Calculated properties

r2SCAN predicts that Al on Sc's site next to Zr on Sc's site in cubic Sc2O3 (space group Ia-3) (charge -1, on the Sc site with 6 O at 2.12 Å and the Sc site with 6 O at 2.08 to 2.16 Å) (remark: such values missed their lab check, which had only other elements) has an initial-state Sc 2p BE shift vs. pristine bulk (one atom, 2.8 Å from defect center) of -0.12 eV, an initial-state Sc 2p BE shift vs. pristine bulk (one atom, 3.2 Å from defect center) of -0.77 eV, an initial-state Sc 2p BE shift vs. pristine bulk (one atom, 3.9 Å from defect center) of -0.46 eV, an average change in scandium 2p binding energy from its perfect-crystal value for 2 atoms 4.2 Å from the defect center (initial-state approximation) of -0.15 eV, an initial-state Sc 2p BE shift vs. pristine bulk (one atom, 4.6 Å from defect center) of -0.74 eV and an initial-state Sc 2p BE shift vs. pristine bulk (one atom, 4.7 Å from defect center) of -0.17 eV.
r2SCAN gives F on O's site next to interstitial H in α-SnO (space group P4/nmm) (charge +2, atom: Sn with 3 O at 2.11 to 2.33 Å and 1 F at 2.48 Å, 2.5 Å from the defect) a ground-state Bader charge of Sn of 1.31 e and a Δq_Bader(Sn) relative to the pristine bulk of -0.01 e.
optB88-vdW//rev-vdW-DF2 predicts that the elementary step RhCl(CO)₂* → RhCl(CO)* + CO* over the Al/Rh termination of RhAl(110) after deposition of 15.8 Al atoms per nm² (surface cell area 1.01 nm²) (remark: the same calculation in rev-vdW-DF2 missed its lab check on clean surfaces' barriers; the barrier may be far too high, as the path may not begin at the reactant's lowest pose; the saddle has no imaginary mode on a rigid slab; the surface itself rearranges; the clean surface's value is doubtful) has a transition-state energy relative to that on the clean surface, both referenced to the gas phase of -0.61 eV.
LAK on r2SCAN geometries predicts that a Zn atom (bonded to 4 O; 2.57 Å from the defect) at an O vacancy (charge +2; the missing O was bonded to 1 In, 1 Ga and 1 Zn; nearest metals Ga at 2.2 Å, In at 2.5 Å, Zn at 2.6 Å, In at 3.1 Å and Ga at 3.5 Å) in amorphous In-Ga-Zn oxide (In:Ga:Zn = 3:2:1) (remark: such values missed their lab check; a learned potential made the glass; the sign means little, as η is near 1) has a ⁶⁷Zn quadrupole coupling C_Q (eQV_zz/h) of 23.8 MHz.
HSE06 ΔSCF on r2SCAN geometries gives a Zn atom (neighbours O at 1.95, 1.97 and 1.98 Å; H at 1.65 Å; nearest metal In at 2.87 Å; 1.64 Å from the defect) at interstitial H (charge -1; as H on metal; nearest metals Zn at 1.6 Å, In at 2.2 Å, Zn at 2.4 Å, Zn at 3.1 Å and In at 3.3 Å) in non-crystalline In-Zn oxide of metal composition In:Zn = 1:2 (remark: not checked against measurements; a learned potential made the glass; usually not the lowest form at this charge; without the cell's charged background, about 0.2 eV higher per unit of positive charge) an EB(Zn 2p) − ⟨EB(Zn 2p, defect-free film)⟩ of -0.37 eV.
HSE06 gives a Se substitutional on F in trigonal YOF (remark: a further charge may be stable; not checked against measurements) a most positive thermodynamically stable charge state of 5 e and a lowest stable charge state q of -1 e.
r2SCAN predicts that the recoil ejection of HfCl(OH2) from the surface of amorphous HfO2 with 6.7 OH per nm², then modified (added HCl: 3.3 per nm²) (kick along the outward normal to the group fragment of 1 Hf, 1 Cl, 1 O and 2 H as a whole, which has 5 Hf-O bonds to the surface and whose Hf lies 2.37 Å below the highest atom, 1.19 nm² cell at 0 K) (remark: a learned potential made the glass) has a mean Bader charge ⟨q_O⟩ of its bonding partners before the recoil of -1.32 e.
r2SCAN gives diffusion of the interstitial O along the coincidence interface of Si-terminated CoSi2(111) with Si-terminated 3C-SiC(111) (9:13 coincidence cell, rotation angle 13.9°, SiC strained by 1.5% and 1.5%) (remark: this method missed its lab check; an idealized interface; some host atoms leave their sites in the lowest form) a defect formation energy at the boundary minus that of the same defect in bulk CoSi₂ of -2.08 eV.
r2SCAN predicts that interstitial F next to interstitial H in wurtzite GaN (space group P63mc) (net spin 0 μB at charge +2 and 1 μB at charge +1) (remark: the same atoms are lower as another defect; it has rearranged away from the named sites; one vibration describes it poorly; such values missed their lab check) has an effective vibrational energy ħΩ of the charge +2 state along the +2/+1 configuration coordinate of 45 meV and an effective vibrational energy ħΩ of the charge +1 state along the +2/+1 configuration coordinate of 32 meV.
rev-vdW-DF2 predicts that the band of the antisymmetric C-H stretch of CH3 bonded to Si (10 modes per cell) at the reacting site after the step O-H* + SiMe3(NMe2) → O-SiMe3* + HNMe2 on silylated α-cristobalite SiO₂(101) (OSiMe3 coverage 2.4 nm⁻², OH coverage 2.4 nm⁻²) (cell area 1.6 nm²) (remark: one of several forms of this termination; the product may have lower forms) has a bond length averaged over the stretching bonds of 1.102 angstrom.
ωB97X-D3(BJ) predicts that the transition state of the gas-phase ligand exchange TaI5 + Al(N(CH3)2)3 → Ta(N(CH3)2)I4 + Al(N(CH3)2)2I (singlet pathway, elementary step 2 of 2) has a r(Ta–I) of the scissile bond of 2.99 angstrom, a Ta-I MBO (bond broken on reaction) of 0.53, a r(Al–N) of the scissile bond of 3.03 angstrom, an Al-N MBO (bond broken on reaction) of 0.05, a Ta–N distance (bond formed in the reaction) of 1.98 angstrom and a Mayer bond index of the Ta-N bond that the reaction creates of 1.18.
DD-RSH-CAM + a hydrogenic model with r2SCAN's band mass predicts that interstitial Au in zinc-blende InSb (space group F-43m) (remark: an unsure finite-size correction; a lower state may be missing; spin-orbit coupling matters here, and is left out; less sure for a partly filled d or f shell; this method missed its lab check) has an E(+1/0) - E_VBM of 0.44 eV and a donor ionization energy (+1/0) of 0.00 eV.
PBEsol on HSE06 geometries gives the Pt interstitial in 4H-SiC (4H polytype, charge +1, spin 1/2, about C1 symmetry, nucleus: C with 4 Si at 1.88 to 1.90 Å, 2.99 Å from the atom with the most spin) an isotropic HFCC for ¹³C of 20.3 MHz, a ¹³C anisotropic hyperfine parameter b (A∥ = a + 2b) of 3.69 MHz and a ∫(ρ↑ − ρ↓) dV over the atom's Voronoi cell of 0.037 electrons.
HSE06 predicts that an Au substitutional on Mg in rock-salt MgO (charge 0, spin 1/2, about D4h symmetry, nucleus: O with 5 Mg at 2.04 to 2.15 Å and 1 Au at 2.19 Å, 2.19 Å from the atom with the most spin, mean of 4 alike) has a local p-channel spin population (PAW-sphere projection) of 0.099 electrons.
rev-vdW-DF2 on r2SCAN+rVV10 geometries gives the reaction Sn-O + NH3 → Sn-NH2 + H-O of one molecule with one Sn-O bond in non-crystalline ZnSnO₃ (single typical site, bond length 2.04 Å, target Sn coordination: 6 O, leaving O coordination: 2 Sn and 1 Zn, angles to the bond at O: 127°, 128°) (remark: barely checked against measurements; a learned potential made the glass; other bonds change too; probably about 0.2 eV too low, to judge by coupled cluster on molecules; the search is unsure in glasses with a metal; includes a lasting rearrangement of the glass; a higher saddle may lie on the way) an ETS (vs. free gas + empty glass) of 2.64 eV.
r2SCAN+rVV10 gives the etch step (*F)(*PH)GaF2 → the surface without it + GaF3(g) (GaF3 leaving; once the site has reacted with 3 HF) on bare GaP(110) (1.25 nm² cell) (remark: it's only for a move to another site; the saddle may be that of another motion) a Bader charge of the reacting P at the TS of -0.03 e and a Bader charge of the reacting F at the TS of -0.78 e.
RPBE//rev-vdW-DF2 predicts that MoCl₅(ads) → MoCl₄(ads) + Cl(ads) on Si-terminated Mo₃Si(110) at an Cl precoverage of 7.4 nm⁻² (surface cell area 1.35 nm²) (remark: the layer rearranges into a higher form than its reference, and a lower one may exist; it binds differently on the clean surface) has a transition-state energy relative to that on the clean surface, both referenced to the gas phase of 5.03 eV.
ωB97X-D3(BJ) predicts that gaseous W(OH)4F2 has a dipole moment of 1.33 D.
r2SCAN+rVV10 gives B1 ZnO with 1 substitutional Be on the Zn sublattice per 16-formula-unit supercell (R3m, cell relaxed at zero pressure) (remark: not checked against measurements) an average bond length at the Zn sites of 2.123 angstrom, a shortest Zn–ligand distance of 2.040 angstrom, an effective coordination number of Zn of 5.9, a greatest distance of any Zn atom from its ideal site of 0.12 angstrom, an average bond length at the Be sites of 1.615 angstrom and a shortest Be–ligand distance of 1.615 angstrom.
r2SCAN predicts that an O atom (neighbours In at 2.12 Å (which has 6 O), In at 2.15 Å (5 O), In at 2.20 Å (6 O), In at 2.27 Å (5 O)) in amorphous oxide with a metal composition of In:Ga:Zn = 10:1:1 (sample 7, generated by quenching, no defect introduced) (remark: not checked against measurements; a learned potential made the glass) has an initial-state oxygen 1s core-electron binding energy minus its mean value in the film without defects of -0.05 eV.
r2SCAN on PBEsol geometries predicts that Ni₃₀Al₄₅C₂₅ (amorphous) (melt-quench model) (remark: some light atoms bonded to each other; not fully relaxed; a learned potential made the glass) has a rough Ni-derived fraction of the atom-projected DOS at the Fermi level of 74 %, a rough Al-derived fraction of the atom-projected DOS at the Fermi level of 13 % and a rough C-derived fraction of the atom-projected DOS at the Fermi level of 13 %.
G0W0@ωB97X-D3(BJ)//ωB97X-D3(BJ) predicts that gaseous BrF4 (name: bromine tetrafluoride) (remark: not checked against measurements) has an electron binding energy of occupied level 7, numbered downward from the highest with degenerate levels taken together of 16.4 eV, an electron binding energy of occupied level 8, numbered downward from the highest with degenerate levels taken together of 17.1 eV, an electron binding energy of occupied level 9, numbered downward from the highest with degenerate levels taken together of 18.0 eV, an electron binding energy of occupied level 10, numbered downward from the highest with degenerate levels taken together of 18.9 eV, an electron binding energy of occupied level 11, numbered downward from the highest with degenerate levels taken together of 19.9 eV and an electron binding energy of occupied level 12, numbered downward from the highest with degenerate levels taken together of 27.6 eV.
r2SCAN predicts that an In atom (bonded to 5 O; 3.31 Å from the defect) at an O vacancy (charge 0; the missing O was bonded to 3 Ga; nearest metals Ga at 1.6 Å, Ga at 2.0 Å, Ga at 2.1 Å, In at 3.3 Å and Ga at 3.4 Å) in non-crystalline In-Ga oxide of metal composition In:Ga = 1:2 (remark: such values missed their lab check, which had only other elements; a learned potential made the glass; includes a lasting rearrangement of the glass) has a nuclear quadrupole interaction constant C_Q(¹¹⁵In) of 333 MHz and a quadrupolar asymmetry of 0.62.
DD-PBE0 on HSE06 geometries gives a complex of an In substitutional on Ga and a Ca substitutional on Ga in β-Ga₂O₃ (space group C2/m) (charge +1, spin 1, on the Ga site with 6 O at a mean 2.00 Å and the Ga site with 6 O at a mean 2.00 Å, about C1 symmetry, nucleus: Ga with 4 O at 1.80 to 1.91 Å, 1.91 Å from the atom with the most spin) a ⁶⁹Ga quadrupole coupling constant of 35.8 MHz and a ∫(ρ↑ − ρ↓) dV over the atom's Voronoi cell of -0.005 electrons.
r2SCAN gives an H atom (neighbours Zn at 1.65 Å (which has 3 O), Zn at 1.66 Å (3 O); nearest O at 2.59 and 2.65 Å) at an O vacancy holding one H (charge -1; as H on metal; the missing O was bonded to 1 In, 1 Ga and 2 Zn; nearest metals Zn at 1.9 Å, Zn at 2.0 Å, Ga at 2.0 Å, In at 2.2 Å and Zn at 2.8 Å) in amorphous oxide with a metal composition of In:Ga:Zn = 1:3:6 (remark: such values missed their lab check, which had only other elements; a learned potential made the glass; it may ionize in a larger cell; metals trap two of the electrons, and in HSE06 such forms are almost never as stable as charge +1) a ²H C_Q of 0.089 MHz and a quadrupolar asymmetry of 0.10.
harmonic transition-state theory on RPBE//rev-vdW-DF2 gives the reaction H2* + Cl* → HCl* + H* on Si-terminated CoSi2(111) precovered with 9.9 Cl per nm² (surface cell area 1.12 nm²) (remark: the surface itself rearranges; the layer rearranges into a lower form than its reference; the layer has a lower arrangement that the search missed; the barrier may be too high, as the path starts above the reactants' lowest state; may include a further rebuilding of the surface) a common logarithm of the rate constant of the forward reaction in s⁻¹ per site, at 200 °C and unit coverages of -16.1, a common logarithm of the rate constant of the forward reaction in s⁻¹ per site, at 300 °C and unit coverages of -11.5, a common logarithm of the rate constant of the forward reaction in s⁻¹ per site, at 400 °C and unit coverages of -8.3 and a log10 of the site-normalized backward rate constant in s⁻¹ at unit coverages, 300 °C of -14.3.
PBEsol on r2SCAN geometries predicts that Cd diffusing by the vacancy mechanism in cubic TaC (space group Fm3̄m) (substitutional on the C site, paired with V_C) (remark: not checked against measurements) has an Eb(solute–vacancy), with Eb > 0 for attraction of 0.09 eV.
B3LYP-D4/C-PCM predicts that the second intermediate in the aqueous cleavage of the Si-N bond of Si(NHSiH3)2(NH2)-NHSiH3 (a cluster model of silicon nitride) by HF with H3PO4 (3 further explicit waters, etchant at 1 mol/L, its parts already together, associative path; at this point: adduct) has a length of the Si–N bond to the leaving group of 1.856 angstrom, an internuclear separation R(Si–F) of the new bond of 1.728 angstrom and a ∠(new ligand–central atom–leaving group) of 89 deg.
transition-state theory on RPBE with r2SCAN+rVV10's prefactor predicts that a lone Co adatom on the Ti-alloyed Ru(0001) surface, with Ti in 25% of top-layer sites (remark: not checked against measurements; the added element's arrangement is assumed) has a per-path rate constant for hopping in the lowest-barrier direction at 25 °C of 350 s⁻¹, a per-path rate constant for hopping in the lowest-barrier direction at 100 °C of 36000 s⁻¹, a per-path rate constant for hopping in the lowest-barrier direction at 250 °C of 7.2e+06 s⁻¹ and a per-path rate constant for hopping in the lowest-barrier direction at 400 °C of 1.3e+08 s⁻¹.
HSE06 ΔSCF gives a Si atom (bonded to 1 O at 1.64 Å and 3 N at 1.71 to 1.77 Å; 3.1 Å from the defect's centre; 1.7 Å into the amorphous Si3N4 from the interface) at an N dangling bond (backed by two Si) with Se in place of the N (charge +1; spin moment 1 μB; 4.2 Å into the amorphous Si3N4 from the interface) in a stack of SiO2 on Si3N4 (remark: atoms' shifts narrowly missed their lab check; one small model of the interface; the mean of any spin-split line; the frozen core made Si's shifts 12% too large in test molecules) a ΔEB(Si 2p) relative to the same atom in the defect-free system of 0.53 eV.
r2SCAN+rVV10 predicts that β-Si3N4(10-10) with 4.5 NH2 and 4.5 NH per nm², after replacing 4.5 NH2 per nm² by Cl (1.32 nm² cell) has a Q_Bader (mean, before modification) of surface Si that ends up bonded to 1 added Cl of 3.21 e, an average Bader charge on surface Si atoms with 1 added Cl, after surface modification of 3.17 e, an average backbond length to N before the modification for surface Si bound to 1 of the added Cl (intact backbonds only) of 1.733 angstrom and an average length of the unbroken Si–N back bonds after surface modification, for surface Si atoms with 1 added Cl attached of 1.723 angstrom.
DD-PBE0 on HSE06 geometries gives a complex of a N substitutional on O and a C substitutional on O in ordered Hf₀.₅Zr₀.₅O₂ (space group Pc) (polar orthorhombic phase, Hf and Zr in alternate (001) planes, charge 0, spin 1/2, on the O site with 2 Hf and 2 Zr at a mean 2.19 Å and the O site with 2 Hf and 2 Zr at a mean 2.19 Å, about C1 symmetry, nucleus: N with 1 C at 1.43 Å, 2 Zr at 2.15 to 2.17 Å and 2 Hf at 2.41 to 2.56 Å, part of the defect, 1.43 Å from the atom with the most spin) (remark: the sign means little, as η is near 1) a quadrupolar coupling constant CQ for nitrogen-14 of -2.55 MHz.